Computed values

Task: estimate the HSE12 result for an atomically thin sheet of Ca2In2S5 (double layer, interlayer rotation 180°, S–S eclipsed across the interface).
Answer: valence band maximum below the vacuum level 6.43 eV

Task: estimate the r2SCAN meta-GGA result for an atomically thin sheet of ZrSeHI (bilayer, one layer rotated by 180°, Se directly above H) (remark: doubtful).
Answer: valence band maximum below the vacuum level 3.07 eV

Q: What does HSE12 give for an atomically thin sheet of MgSnSi2O6 (remark: doubtful)?
A: The valence band maximum below the vacuum level is 5.44 eV.

Task: estimate the HSE06+D3(BJ) result for an atomically thin sheet of SnHgSe2 (bilayer, one layer rotated by 180°, Se directly above Sn) (remark: doubtful).
Answer: valence band maximum below the vacuum level 4.34 eV

Task: estimate the HSE06+D3(BJ) result for an atomically thin sheet of InGaSSe2 (bilayer, one layer rotated by 180°, Se directly above Ga) (remark: doubtful: the run may have ended in a false, metastable or unconverged electronic or spin state).
Answer: valence band maximum below the vacuum level 3.89 eV

Q: What does r²SCAN+rVV10 give for an atomically thin sheet of GeSb2Se4 (remark: doubtful)?
A: The valence band maximum below the vacuum level is 5.75 eV.

Task: estimate the r²SCAN+rVV10+SOC result for an atomically thin sheet of PbAt2.
Answer: valence band maximum below the vacuum level 5.39 eV

Q: What does HSE06+D3 give for an atomically thin sheet of GaTeSiAs (bilayer, one layer rotated by 180°, Te directly above As) (remark: doubtful)?
A: The valence band maximum below the vacuum level is 5.85 eV.

Task: estimate the HSE06+D3 result for an atomically thin sheet of PbZnSeTe (remark: doubtful).
Answer: valence band maximum below the vacuum level 6.16 eV

Task: estimate the LDA+SOC result for an atomically thin sheet of SnAt2 (bilayer, parallel stacking, At over At).
Answer: valence band maximum below the vacuum level 5.05 eV

Task: estimate the rev-vdW-DF2 result for an atomically thin sheet of Pb2Bi2S5.
Answer: valence band maximum below the vacuum level 6.37 eV

Q: What does optB88-vdW give for an atomically thin sheet of Sb2SSe2 (parallel bilayer, Se-on-S stacking)?
A: The valence band maximum below the vacuum level is 5.56 eV.

Task: estimate the HSE06+D3 result for an atomically thin sheet of Te2As2S.
Answer: valence band maximum below the vacuum level 5.15 eV

Task: estimate the rev-vdW-DF2 result for an atomically thin sheet of CdBr2 (cadmium dibromide) (bilayer, parallel stacking, Br over Br).
Answer: valence band maximum below the vacuum level 7.35 eV

Task: estimate the rev-vdW-DF2 result for an atomically thin sheet of Sc2Se3 (scandium sesquiselenide) (bilayer, parallel stacking, Se above subsurface Se).
Answer: valence band maximum below the vacuum level 6.38 eV

Q: What does r²SCAN+D3(BJ) give for an atomically thin sheet of ordered AgBr0.5I0.5 (bilayer, one layer rotated by 180°, I directly above Br) (remark: doubtful)?
A: The valence band maximum below the vacuum level is 6.33 eV.